Within DFT (r2SCAN), Co substituting for Pt (next to 6 Zn) in La2Pt5Zn5 (Pmmm) (1 in 10) is found to have a lattice constant a of 4.245 Å, a lattice constant b of 5.332 Å, a lattice constant c of 9.495 Å, a mean distance from the doped site to its 6 nearest neighbours of 2.585 Å and a change in volume per atom of -1.389 %.

Within hybrid DFT (HSE06), S-site P (site 3 of 4) in Al4BaS7 (Pmn21) (1/14 substitution) is found to have a lattice constant a of 14.90 Å, a lattice constant b of 6.282 Å, a lattice constant c of 5.957 Å, a mean distance from the doped site to its 2 nearest neighbours of 2.317 Å and a change in volume per atom of 0.425 %.